DFT results

- CsBe4(BO3)3 in Pnma: r²SCAN DOS effective mass m_d* of the conduction band 0.59 m_e, effective density of states for electrons at room temperature 1.1e+19 cm^-3, splitting between the lowest and second-lowest conduction bands 0.34 eV, hole effective mass 10 m_e, hole density-of-states effective mass 12 m_e, effective valence band density of states (300 K) 1.1e+21 cm^-3